DFT results

| compound | symmetry | system | functional | remark | result |
|---|---|---|---|---|---|
| TiN(111), with a full layer of NH in the places of the next N | - | band of the antisymmetric Ti-N stretch of NH bonded to three Ti (mixed with the skeletal bend at NH bonded to three Ti; 6 modes per cell), 0.9 nm² supercell | r²SCAN+rVV10 | an idealized termination; less sure, as it couples to atoms that were held | share of the named motion in the band 52 % |
| Ag on W's site in amorphous W4N | - | mean over sites | PBEsol on r²SCAN geometries | not checked against measurements; a learned potential made the glass; only 2 sites gave a value; sites were chosen for an easy hop of the host's atom | binding energy to a neighbouring W vacancy (positive if they attract) 0.41 eV; barrier to hop into a neighbouring W vacancy 0.23 eV; activation energy of the vacancy hop relative to W's own (barrier difference less binding) -1.01 eV |
| Σ11 (113)[1-10] symmetric tilt grain boundary in fcc Ir | - | pulled along its normal at 0 K with the lateral lattice held, 22-site bicrystal 2.7 Å across at its narrowest with boundaries 13 Å apart | GGA-PBEsol | not checked against measurements | change in the ideal tensile strength from the perfect crystal's (that being pulled the same way in its smallest cell) -25.4 % |
| rutile SnO2 | P42/mnm | interstitial Pd, in the growth that favours it most, with chemical potentials relative to the elements of 0 eV for Pd | r²SCAN with HSE06 band edges | a lower state may be missing; an unsure finite-size correction; not checked against measurements | formation energy with Fermi level at valence band top (charge +4) -2.49 eV; formation energy with Fermi level at valence band top (charge +3) -1.78 eV |
| MoCl adsorbed on the silicon-terminated (112) face of tetragonal MoSi2 already carrying 7.3 silicon adatoms per square nanometer | - | 1.24 nm² surface supercell | optB88-vdW//rev-vdW-DF2 | the same calculation in rev-vdW-DF2 missed its lab check on clean surfaces; the surface itself rearranges; the layer rearranges into a higher form than its reference, and a lower one may exist; the search may have missed a lower arrangement of the layer | formation energy (against Mo(s), HCl(g) and H2(g)) -1.47 eV; change in adsorption energy from the clean surface (positive if weaker) 0.01 eV |
| substitutional hydrogen on an oxygen site (H_O) in amorphous Ga2O3 | - | 0 charge state, H–Ga bond length 1.56 Å, shortest H···O distance 2.51 Å | r²SCAN | a learned potential made the glass | Bader charge of H -0.43 e |
| aluminium | Fm-3m, no. 225 | substitutional Ag | r²SCAN + defect scattering theory | - | residual resistivity in the dilute limit 1.30 μΩ cm per at.% |
| O vacancy near the amorphous Al2O3/amorphous In3GaZn2O8 interface | - | 0.4 Å deep in a-In3GaZn2O8, measured from interface 1 | r²SCAN | one site in one model; one charge is only metastable; the glass itself may hold the carrier; a lower structure may be missing; the same calculation in HSE06 missed its lab check | transition level above valence band of amorphous In3GaZn2O8 (+2/0) 2.04 eV |
| nonpolar orthorhombic Pbcn polymorph of HfO2 at an Mg cation fraction of 3.12% and a compensating O-vacancy site fraction of 1.56% | - | epitaxial constraint: polar phase (001), biaxial strain -2%, orientation of lowest energy for this phase, 1 SQS, Hf31MgO63 | HSE06 on r²SCAN+rVV10 geometries | not checked against measurements | computed band gap (counting any defect levels) 5.5 eV |
| In-Ga-Zn oxide (amorphous, 3:1:2 metal atomic ratio) | - | O atom (neighbours Zn at 1.83 Å (which has 3 O), In at 2.09 Å (5 O), In at 2.11 Å (6 O); 2.98 Å from the defect) at an O vacancy (charge +2; the missing O was bonded to 2 In and 2 Zn; nearest metals Zn at 1.9 Å, In at 2.2 Å, In at 2.3 Å, Zn at 2.5 Å and In at 3.6 Å) | r²SCAN | such values missed their lab check; a learned potential made the glass | quadrupole coupling C_Q of ¹⁷O 4.19 MHz; field-gradient asymmetry η 0.22 |
| reaction Rh(MeCp)(chd)* + O* → Rh(cyclo[CH2CHCHCHCHCH])(MeCp)* + OH* on Rh(111) | - | chd: 1,3-cyclohexadiene | harmonic transition-state theory on optB88-vdW//rev-vdW-DF2 | the same calculation in rev-vdW-DF2 missed its lab check on barriers | log10 of the forward rate constant in s⁻¹ (200 °C, per site at unit coverages) 1.2; log10 of the forward rate constant in s⁻¹ (300 °C, per site at unit coverages) 3.2; log10 of the forward rate constant in s⁻¹ (400 °C, per site at unit coverages) 4.6; log10 of the backward rate constant in s⁻¹ (300 °C, per site at unit coverages) -13.4 |
| reaction MoCp2Cl2* + Si(CH3)3* → MoCp2Cl* + SiCl(CH3)3* on Mo(110) | - | - | rev-vdW-DF2 | this method missed its lab check; the barrier may be far too high, as the path may not begin at the reactant's lowest pose | activation barrier from the separately adsorbed reactants 2.84 eV |
| splitting of chemisorbed SiBr3 into adsorbed SiBr2 and a bromine adatom on Si-terminated C54-type TiSi2(111) | - | - | harmonic transition-state theory on RPBE//rev-vdW-DF2 | - | log10 of the forward rate constant in s⁻¹ (200 °C) 12.0; log10 of the forward rate constant in s⁻¹ (300 °C) 12.1; log10 of the forward rate constant in s⁻¹ (400 °C) 12.2; log10 of the backward rate constant in s⁻¹ (300 °C, per site at unit coverages) 11.0 |
| an isolated pair of neutral In and Re atoms | - | lowest electronic state found, relative to the separate atoms | scalar-relativistic Hartree-Fock | not checked against measurements | interaction energy (0.4 Å apart) 8139.4 eV; interaction energy (0.45 Å apart) 5622.7 eV; interaction energy (0.5 Å apart) 4002.6 eV; interaction energy (0.6 Å apart) 2185.8 eV; interaction energy (0.7 Å apart) 1256.0 eV; interaction energy (0.8 Å apart) 738.4 eV |
| clean Y2O3(111) (bixbyite, space group Ia-3) | - | surface Y atom (bonded to 5 O, and to O of the adsorbate; 1.0 Å below the adsorbate-free surface's top heavy atom) beside reacted MoO2Cl2 (split into ClMoO2 (on O and Y) and Cl (on Y)), adsorbate coverage of 0.52 per nm² | r²SCAN+rVV10 | other products may be lower | shortest bond length Y-O 2.16 Å; longest bond length Y-O 2.41 Å; bond length Y-O (to the adsorbate) 2.43 Å |
| gas-phase dissociation TMCTS⁺ → C4H15O4Si4⁺ (SMILES C[Si]1O[SiH](C)O[SiH](C)O[SiH](C)O1) + H | - | parent molecule: 2,4,6,8-tetramethylcyclotetrasiloxane | ωB97M-V//ωB97X-D3(BJ) | not checked against measurements | dissociation energy at 0 K 0.35 eV |
| CH3I adsorbed on Si-terminated TiSi(210) (axes b < c < a) | - | - | detailed balance with unit sticking on rev-vdW-DF2 | this method missed its lab check on binding energies | log10 of the desorption rate constant in s⁻¹ (200 °C) 6.0; log10 of the desorption rate constant in s⁻¹ (300 °C) 7.5; log10 of the desorption rate constant in s⁻¹ (400 °C) 8.6 |
| Sc-substituted m-phase Hf0.5Zr0.5O2 (P21/c) with a Sc cation fraction of 6.25% and a compensating O-vacancy fraction of 1.56% | - | epitaxial constraint: polar phase (111), biaxial strain -2%, orientation of lowest energy for this phase, 1 SQS, Hf15Zr15Sc2O63 | r²SCAN | not checked against measurements; the monoclinic phase is strongly distorted | shortest edge of the pseudocubic cell 5.060 Å; middle edge of the pseudocubic cell 5.159 Å; longest edge of the pseudocubic cell 5.349 Å |
| In-Ga-Zn oxide (amorphous, 2:2:1 metal atomic ratio) | - | In atom (with a share of the trapped electrons; neighbours O at 2.16, 2.17, 2.26 and 2.27 Å; nearest metal In at 2.79 Å; 3.98 Å from the defect) at interstitial H (charge -1; as a hydroxyl; nearest metals Zn at 2.4 Å, Zn at 2.5 Å, In at 2.8 Å, In at 2.9 Å and In at 2.9 Å) | r²SCAN | a learned potential made the glass; metals trap two of the electrons, and in HSE06 such forms are almost never as stable as charge +1; includes a lasting rearrangement of the glass | gain of s electrons in the atom's sphere (relative to the same atom without the defect) 0.16 |
| α-AlF3 (11-20) surface | - | reaction Al* + 3 F* + 2 Sn(acac)2(g) → Al vacancy + AlF(acac)2(g) + 2 SnF(acac)(g) at a top Al atom (originally bonded to 5 F), surface unit cell of 1.39 nm² | HSE06-D3(BJ)//r²SCAN+rVV10 | r2SCAN+rVV10 missed its lab check on which materials etch | overall reaction energy per atom removed 2.35 eV |
| one Sr atom on free-standing monolayer h-BN with a six-atom hole (one ring) whose 6 rim atoms each carry one H | - | - | RPBE on r²SCAN+rVV10 geometries | not checked against measurements | barrier to pass through the sheet from where it lands 1.75 eV |
| wurtzite Al0.75Sc0.25N with B on 8.33% of the cation sites | - | (0001) film at -2% biaxial strain, one quasi-random Al32Sc12B4N48 cell, lowest unconstrained path found for polarization reversal in 48 formula units | GGA-PBEsol | not checked against measurements | switching barrier 48.8 meV per formula unit |
| amorphous InGaZnO4 | - | O atom (bonded to 2 In, 1 Ga and 1 Zn; 3.55 Å from the defect) at an O vacancy holding one H (charge +1; as H on metal; the missing O was bonded to 1 In and 3 Ga; nearest metals Ga at 2.0 Å, Ga at 2.3 Å, Ga at 2.4 Å, In at 2.5 Å and Ga at 3.7 Å) | LAK on r²SCAN geometries | such values missed their lab check; a learned potential made the glass | quadrupole coupling C_Q of ¹⁷O -2.87 MHz |
| In-Ga-Zn oxide (amorphous, 4:2:3 metal atomic ratio) | - | Zn atom (bonded to 4 O at 1.91 to 2.09 Å), no defects, quench #6 | r²SCAN | such values missed their lab check; a learned potential made the glass | quadrupole coupling C_Q of ⁶⁷Zn -22.7 MHz; field-gradient asymmetry η 0.70 |
| O vacancy near the amorphous SiO2/amorphous InGaZnO4 interface | - | 6.3 Å into the amorphous InGaZnO4 from interface 2, total charge 0, reaction: the O vacancy + H2 → 2 H on its cations | r²SCAN+rVV10 | one path at one site in one model; not checked against measurements | energy of the transition state relative to the neutral site alone and H2 in the gas 1.15 eV |
| Rh_3 on the (101) surface of α-cristobalite SiO2 bearing 4.9 Cl atoms per nm² | - | not reacted with the substrate | r²SCAN+rVV10 | this method missed its lab check; rests on an intact structure that is metastable against reacting with the surface; the flat form may be barely stable, or a saddle; the heaped form may be barely stable, or a saddle | energy of the heaped or upright form less the flat-lying form -0.02 eV |
| an SnS-type monolayer of GeSe | - | uniform polarization reversal at fixed lattice | GGA-PBEsol | not checked against measurements | switching barrier 23.16 meV per 4-atom cell |
| Si(100) slab with HCl uptake of 6.8 molecules per square nanometre, built from the bare p(2×2) surface with buckled dimers | - | surface unit cell of 1.18 nm² | r²SCAN+rVV10 | a rebuilt layer, which a real surface needn't reach | mean Bader charge before the modification (surface Si bonded to 1 H of the added atoms) 0.00 e; mean length of the intact back bonds to Si before the modification (surface Si bonded to 1 H of the added atoms) 2.359 Å; mean length of the intact back bonds to Si after the modification (surface Si bonded to 1 H of the added atoms) 2.353 Å |
| gaseous ethoxytrimethylsilane (SiMe3(OEt)) | - | O atom (bonded to C and Si), isolated, in vacuum | HSE06 ΔSCF on r²SCAN+rVV10 geometries | - | core-level O 1s binding energy (from the vacuum level, calibrated to one measured line) 537.30 eV; core-level O 1s binding-energy shift (relative to O bonded to 2 H in gaseous H2O) -2.60 eV |
| a-HfO2-coated a-In2O3 | - | O atom (bonded to 4 Hf at 2.13 to 2.28 Å; 4.8 Å into the amorphous HfO2 from the interface) in a stack | PBEsol ΔSCF on HSE06 geometries | atoms' shifts narrowly missed their lab check; one small model of the interface; includes this model's interface dipole | core-level O 1s binding-energy shift (relative to the mean line inside the amorphous In2O3) 0.03 eV; initial-state part of the O 1s shift (relative to the mean line inside the amorphous In2O3) -0.44 eV; final-state (screening) part of the O 1s shift (relative to the mean line inside the amorphous In2O3) 0.47 eV |
| bare Pnma-NiSi(010) (shortest cell edge along b) | - | reacted acetic acid (split into C2H3O (on Ni and Si) and OH (on Si)), adsorbate coverage of 0.89 per nm² | r²SCAN on r²SCAN+rVV10 geometries | the thin slab distorts; the surface is metastable, as it has a lower form; other products may be lower | work function with the adsorbate 4.75 eV |
| the fcc Ir(111) / 4 atomic planes of rock-salt TiC(001) / fcc Ir(111) junction | - | listed from the bottom up, matched at 16:11:16 surface cells, strained by up to 1.3%, each crystal's close-packed rows turned from the last one's by 4° then 4°, the two leads twinned | r²SCAN | an idealized interface; a lower structure may exist | interlayer spacing (between the lower Ir and the TiC) 1.99 Å; shortest Ir-C distance (between the lower Ir and the TiC) 1.98 Å; shortest Ir-Ti distance (between the lower Ir and the TiC) 2.48 Å |